First-principles data

CuAu-I ordered InGaAs2 in P-4m2, In vacancy complexed with a S-for-As substitution (V(In)–S(As)), In and Ga in alternate (001) planes (the real alloy is mostly random), charge -2, atom: As with 2 Ga at 2.45 Å and 1 In at 2.61 Å, 2.2 Å from the defect
functional: HSE06 ΔSCF on r²SCAN geometries
remark: such values missed their lab check; one k-point can split like atoms by about 0.3 eV
As 3d core-level binding energy shift from the defect-free crystal: -0.96 eV

chd adsorbed on Mo(110) precovered with 1.1 PhMe per nm², 1.75 nm² cell, chd: 1,3-cyclohexadiene
functional: r²SCAN+rVV10//rev-vdW-DF2
remark: the same calculation in rev-vdW-DF2 missed its lab check on clean surfaces; the clean surface's cell may differ in width
coverage-induced change in adsorption energy from the clean surface (positive if weaker): 0.17 eV

AlH(CH3)2 adsorbed on Al/Ni-terminated NiAl(110) precovered with 3.2 PF3 per nm², 0.94 nm² cell
functional: RPBE//rev-vdW-DF2
remark: the same calculation in rev-vdW-DF2 missed its lab check on clean surfaces
adsorption energy E_ads (negative = bound): -0.46 eV
coverage-induced change in adsorption energy from the clean surface (positive if weaker): 0.60 eV

zinc-blende ZnS, Ag-for-Zn substitution (Ag(Zn)), net spin 1 μB at charge 0 and 0 μB at charge -1
functional: r2SCAN
mass-weighted lattice relaxation ΔQ between the 0 and -1 charge states: 1.61 amu^½ Å
maximum displacement of any atom between the q = 0 and q = -1 geometries: 0.07 angstrom

GaAlSb2 in P-4m2, Sn-for-Sb substitution (Sn(Sb)), an ordered alloy
functional: HSE06
remark: spin-orbit coupling matters here, and is left out; may be too deep; not checked against measurements
E(0/-) - E_VBM: 0.11 eV
E_CBM - E(0/-): 0.99 eV

P21/c monoclinic phase of HfO2 with Sr dopants on 6.25% of cation sites and Nb co-dopants on 12.5%, stress-free, one quasi-random Hf26Nb4Sr2O64 cell
functional: r²SCAN+rVV10
β: 99.0 °
cell volume per cation: 34.54 Å3

Ta2C in P-3m1, Li solute, rich limits set by the pure elements or spontaneous vacancies, ignoring other compounds
functional: optB86b-vdW on r²SCAN geometries
remark: the same calculation in r2SCAN missed its lab check
equilibrium activation energy for diffusion by the Ta vacancy mechanism, relative to its most stable site (Ta-rich limit): 7.95 eV
equilibrium activation energy for diffusion by the Ta vacancy mechanism, relative to its most stable site (C-rich limit): 6.96 eV

bare Ta(110), ordered monolayer of the carboxylic acid C12H24O3 (R-COOH → RCOO* + ½ H2, R = 11-hydroxyundecyl), 4.35 molecules per nm², 1 per cell
functional: r²SCAN+rVV10 on rev-vdW-DF2 geometries
remark: this kind of calculation missed its lab check; such changes were mostly too negative; a carboxylate has bent over, and binds through its carbon too
coating-induced work function change: -1.37 eV

wz-CdSe (P6_3mc) with 1.39% I substitution on the Se sublattice, 2.4×10²⁰ cm⁻³, periodic array of neutral dopants, at the undoped r2SCAN+rVV10 lattice, no spin-orbit coupling
functional: LAK on r²SCAN geometries
remark: not checked against measurements
E_F − E_CBM: 0.735 eV

CH3CH2OH* → CH3CHOH* + H* on Ru(0001) precovered with 2.9 CH2CHCH2/nm², 1.02 nm² cell
functional: r²SCAN+rVV10//rev-vdW-DF2
remark: the same calculation in rev-vdW-DF2 missed its lab check on clean surfaces' barriers; any barrier to entering the layer is left out
apparent activation barrier, referenced to the gas-phase reactant: 0.06 eV

aqueous conversion of [Sr(NO3)(OH)(H2O)6] (distorted dodecahedral, singlet, ligand bound by 1 O) to [Sr(NO3)(OH)(H2O)5] (capped trigonal prismatic, singlet, ligand bound by 1 O), balanced by liquid water; ligand, in any protonation state: nitrate
functional: r²SCAN-D4/SMD//B3LYP-D4 with no outer waters
remark: not checked against measurements
standard free energy change ΔG° at 25 °C: -6.8 kJ/mol

the gas-phase protolysis VOCl3 + HCOOH → VO(HCOO)Cl2 + HCl
functional: CCSD(T)//ωB97X-D3(BJ)
remark: the same calculation in ωB97M-V missed its lab check on activation energies; its basis overbinds saddles with such heavy atoms, so the barrier is probably too low
Δ‡H at 298 K (singlet PES, referenced to separated reactants): 28.6 kJ/mol

(0001) face of β-Si3N4 bearing 6.0 NH2 and 6.0 NH per 100 Å², reaction B-N-H* + AlMe3 → B-N-AlMe2* + CH4 (next cycle's ligand exchange; following N-H* + BCl3 → N-BCl2* + HCl and then N-BCl2* + NH3 → N-BCl(NH2)* + HCl and then N-BCl(NH2)* + NH3 → N-B(NH2)2* + HCl; the grafted B is bonded to one NH of the surface), 1.50 nm² cell
functional: HSE06-D3(BJ)//r²SCAN+rVV10
remark: r2SCAN+rVV10 missed its lab check on barriers
E(TS) − E(adsorbed reactants): 1.27 eV
transition state energy E_TS referenced to the non-interacting reactants: -0.19 eV
transition-state energy relative to the adsorbed products: 1.86 eV

Ge-Si bond-breaking step in wet etching of SiGe (modeled by the Ge(SiH3)(OH)2-SiH3 cluster) by liquid water, 6 further explicit waters, in pure water, direct path with no adduct
functional: ωB97M-V/SMD//B3LYP-D4
remark: this method missed its lab check; in ωB97M-V/SMD it lies below a neighboring minimum, so is no barrier from that side
Gibbs energy ΔG at 25 °C of transition state 2 (2 hydrogen transfers) referenced to infinitely separated reactants: 141.6 kJ/mol

SiCl4* → SiCl3* + Cl* on Co-precovered, Si-terminated CoSi2(111) (5.4 Co/nm²), 1.12 nm² cell
functional: rev-vdW-DF2
remark: this method missed its lab check on clean surfaces' barriers; the program warned about an electronic state; the saddle is mainly another motion than the bond's breaking; it binds differently on the clean surface
E_TS(covered) − E_TS(clean), both relative to the gas phase: -1.43 eV

AlSb in F-43m, recoil event initiated on the antimony sublattice, bonded to 4 Al, 144-atom cell at 0 K, kicked about 3° off [100], 52° from pointing at a bonded neighbour, on a line that passes 2.0 Å from the Al atom 4.7 Å ahead, one trajectory after a recoil of 13.1 eV
functional: r²SCAN molecular dynamics
t(E_pot,max): 221.4 fs
PKA displacement at the potential energy maximum: 4.12 angstrom
minimum Al–Al distance reached in the cell: 2.34 angstrom
shortest Al-Sb interatomic distance in the supercell during the trajectory: 2.33 angstrom
minimum Sb–Sb distance reached in the cell: 2.46 angstrom

Ge-O bond breaking by HF(aq) in GeO modeled as a Ge(OH)-OGeOH cluster, 3 further explicit waters, etchant at 1 mol/L, associative path
functional: LC-ωPBE-D3(BJ)/SMD//B3LYP-D4
remark: this method missed its lab check; the change with temperature is unreliable; rough, as its top isn't a saddle
log₁₀(k_TST/s⁻¹) per bond (80 °C, [etchant] = 1 M): 7.7

alpha-quartz SiO2 in P3_221, interstitial Cu complexed with a Sn-for-Si substitution (Cu(i)–Sn(Si)), charge 0, spin 1/2, about C1 symmetry, nucleus: O with 2 Si at 1.61 to 1.62 Å, 3.2 Å from the atom with the most spin
functional: r²SCAN on HSE06 geometries
remark: this charge is never the stable one; in a test radical the isotropic part was over 25% off the all-electron value
isotropic ¹⁷O hyperfine constant A_iso: -37.7 MHz
¹⁷O anisotropic hfi parameter (A∥ − a)/2: -4.03 MHz

reaction Ir(MeCp)(cod)* → Ir(cyclo[C(CH2)CHCHCHCH])(cod)* + H* on Ir(100), cod: 1,5-cyclooctadiene
functional: harmonic transition-state theory on RPBE//rev-vdW-DF2
remark: an adsorbate's ring lies on the surface, and has nearly left its metal
log10 of the reverse reaction rate per site in s⁻¹ at unit coverages and 300 °C: -8.8

layered hexagonal phase of GaN containing magnesium at 16.7% and titanium at 16.7% of the cation sites, constrained to stay flat, clamped to the wurtzite phase's (0001) plane at +2% biaxial strain, one quasi-random Ga32Mg8Ti8N48 cell
functional: r²SCAN+rVV10
remark: the same calculation in HSE06 missed its lab check
theoretical band-gap energy (counting any defect levels): 1.2 eV

aqueous cleavage of the Si-O bond of SiH-O at a corner of the cage Si4O6, whose other corners bear H (a cluster model of hydrogen silsesquioxane) by H3PO4, 3 further explicit waters, etchant at 1 mol/L, associative path
functional: ωB97M-V/SMD//B3LYP-D4
remark: this method missed its lab check
relative electronic energy of the adduct intermediate (separated reactants set to zero): -36.9 kJ/mol

ZrSiO4 in I41/amd, interstitial Br, in the lowest form on its migration path
functional: r2SCAN
remark: a rival form or path lies close; not checked against measurements
algebraically smallest eigenvalue of P_ij, the elastic dipole tensor, in the +1 charge state with E_F at the valence-band edge (positive if the crystal expands): 9.3 eV
intermediate principal component of the defect elastic dipole in charge state +1, Fermi energy at the valence-band maximum, positive for a defect that expands the host: 25.2 eV
P_1 in the +1 charge state for E_F = E_v (elastic dipole principal values ordered P_1 ≥ P_2 ≥ P_3, positive for dilatation of the crystal): 27.2 eV

monoclinic ZrO2, Y-for-Zr substitution complexed with a N-for-O substitution (Y(Zr)–N(O)), charge +1, spin 1/2, on the O site with 3 Zr at a mean 2.09 Å, about C1 symmetry, nucleus: Zr with 7 O at 2.07 to 2.32 Å, 3.19 Å from the atom with the most spin
functional: HSE06
remark: the isotropic part is numerically unsure by about 3 MHz; the isotropic part lacks core polarization
smallest-magnitude principal value of the ⁹¹Zr hyperfine tensor: -11.1 MHz
intermediate-magnitude principal value of the ⁹¹Zr hyperfine tensor: -11.2 MHz
A(⁹¹Zr) principal value (largest in magnitude): -16.7 MHz

beta-Ga2O3 (010) (clean surface), surface Ga atom (bonded to 3 O, and to Cl of the adsorbate; 0.1 Å below the adsorbate-free surface's top heavy atom) beside reacted Cl2 (split into Cl (on O) and Cl (on Ga)), coverage 0.73 per nm²
functional: PBEsol ΔSCF on r²SCAN+rVV10 geometries
remark: its lab check passed, but had no case like this; the surface is metastable, as it has a lower form; other products may be lower
Ga 2p3/2 relative binding energy (substrate line set to zero): 0.22 eV